Task: estimate the PBE result for the (0 0 1) surface of ferrous metasilicate (space group C2/c) (7.5 Å thick film).
Answer: ionization energy 4.8 eV

Q: What does PBEsol give for the (110) surface of Ta2O5 (space group Cmmm) (7.4 Å film)?
A: The ionization energy is 6.7 eV.

Task: estimate the vdW-DF-cx result for an isolated sheet of aluminum trichloride (space group C2/m) (2-layer stack).
Answer: ionization energy 7.7 eV

Task: estimate the PBE result for the (1 1 0) surface of 3C-aluminum nitride (9.3 Å thick film).
Answer: ionization energy 5.6 eV
When AlN (P63mc) is measured, the ionisation energy is 9.5 eV (air-exposed epitaxial film, unchanged after sputter and anneal, synchrotron ARUPS).

Q: What does PBEsol give for the (11-20) surface of WZ indium(III) arsenide (10.7 Å thick film)?
A: The ionization energy is 5.0 eV.
In the lab, InAs (F-43m) shows an ionisation energy of 5.3 eV (photoemission threshold).

Q: What does PBE give for the (11-20) surface of SnGe5 (space group P3m1) (d_slab = 6.3 Å, hydrogen termination)?
A: The ionization energy is 4.7 eV.

Task: estimate the PBEsol result for the (0 1 0) surface of AgBiS (space group Pnma) (4.4 Å thick film).
Answer: ionization energy 5.1 eV

Task: estimate the PBEsol result for the (0 0 1) surface of rock-salt cesium chloride (3.4 Å thick film).
Answer: ionization energy 5.7 eV
When CsCl (Pm-3m) is measured, the ionisation energy is 7.71 eV (photoelectric threshold).

Task: estimate the SCAN result for the (11-20) surface of BaAgAs (space group P63/mmc) (11.4 Å thick film).
Answer: ionization energy 3.5 eV

Q: What does PBEsol give for the (11-20) surface of ordered CdS0.5Se0.5 (space group R3m) (4.2 Å thick film)?
A: The ionization energy is 5.8 eV.

Task: estimate the rev-vdW-DF2 result for an isolated sheet of SrBiS2F.
Answer: ionization energy 5.4 eV

Q: What does HSE06@PBE give for the (1 1 0) surface of cubic cadmium telluride (9.3 Å thick film)?
A: The ionization energy is 5.7 eV.
In experiments on it, the ionisation energy is 5.78 eV ((110) face, photothreshold).